| compound | space group | system | method | result |
|---|---|---|---|---|
| MgPdAgIn | F-43m | - | GGA-PBEsol | density of states within about 0.2 eV of the Fermi level 0.293 states/eV per atom; mean Fermi velocity 11.96 10⁵ m/s; shear modulus (Hill average) 32.18 GPa; Young's modulus (Hill average) 87.59 GPa; elastic constant C11 119.9 GPa; elastic constant C12 97.46 GPa |
| quaternary Heusler MnCoNiSn | F-43m | +1% biaxial strain in the (001) plane | r²SCAN | density of states within about 0.2 eV of the Fermi level 0.234 states/eV per atom; mean Fermi velocity 7.510 10⁵ m/s; spin polarisation near the Fermi level 32.70 %; largest spin moment on one atom 3.888 μB; energy relative to the unstrained cell 1.661 meV/atom; mean in-plane stress, positive in tension 2.034 GPa |
| hexagonal Ni3Sn | P63/mmc | - | BEEF-vdW | density of states within about 0.2 eV of the Fermi level 0.624 states/eV per atom |
| Al3Ge | Pm-3m | - | HSE12 | density of states within about 0.2 eV of the Fermi level 0.331 states/eV per atom |
| HfPtPdCu | I-4m2 | - | GGA-PBEsol | density of states within about 0.2 eV of the Fermi level 0.358 states/eV per atom; mean Fermi velocity 5.578 10⁵ m/s; shear modulus (Hill average) 78.94 GPa; Young's modulus (Hill average) 209.8 GPa; elastic constant C11 259.4 GPa; elastic constant C12 177.5 GPa |
| δ-Ni2Al3 | - | - | optPBE-vdW | density of states within about 0.2 eV of the Fermi level 0.273 states/eV per atom |
| NiAs-type AlAs | - | - | MS1 | density of states within about 0.2 eV of the Fermi level 0.161 states/eV per atom; mean Fermi velocity 7.474 10⁵ m/s |
| Ta4AlGa | I422 | - | LDA | density of states within about 0.2 eV of the Fermi level 0.558 states/eV per atom |
| D023 Pd3In | - | uniaxial ε_[001] = +2%, ε⊥ = 0 | r²SCAN | density of states within about 0.2 eV of the Fermi level 0.325 states/eV per atom; energy relative to the unstrained cell 3.806 meV/atom; uniaxial stress, positive in tension 3.717 GPa |
| tetragonal Li5Cu | P4/mmm | constrained to the Ag5Cu lattice | r²SCAN | density of states within about 0.2 eV of the Fermi level 0.386 states/eV per atom |
| L12 TiPd3 | - | - | rVV10 | density of states within about 0.2 eV of the Fermi level 0.725 states/eV per atom; mean Fermi velocity 1.840 10⁵ m/s |
| hexagonal Ti4PN2S | P-6m2 | - | BEEF-vdW | density of states within about 0.2 eV of the Fermi level 0.418 states/eV per atom |
| triclinic In2TiAlSb2P2 | P1 | - | r²SCAN | density of states within about 0.2 eV of the Fermi level 0.140 states/eV per atom; spin polarisation near the Fermi level 99.88 %; largest spin moment on one atom 0.831 μB |
| orthorhombic La3In2 | Immm | (010) biaxial strain, ε = -1.2% | r²SCAN | density of states within about 0.2 eV of the Fermi level 0.752 states/eV per atom; energy relative to the unstrained cell 1.905 meV/atom; mean in-plane stress, positive in tension -0.858 GPa |
| tetragonal NbF4 | I4/mmm | -2% uniaxial deformation along [100] | HSE | density of states within about 0.2 eV of the Fermi level 0.228 states/eV per atom |
| orthorhombic Ti3Mo3Al2 | Pmm2 | constrained to the W3Mo3Al2 lattice | HSE | density of states within about 0.2 eV of the Fermi level 0.920 states/eV per atom |